Calculations on the band of the scissor of SiH2 bonded to two O (one mode per cell) at the reacting site after the step O-SiH2I* + H2O → O-SiH2(OH)* + HI (earlier: SiH2I2 binds at O-H and loses I as HI) on α-cristobalite SiO2(101) with 4.9 single silanols per nm² (1.6 nm² cell) with DFT (PBEsol) (remark: not checked against measurements; the product may have lower forms) yield an infrared intensity per cell for polarization perpendicular to the surface of 85 km/mol.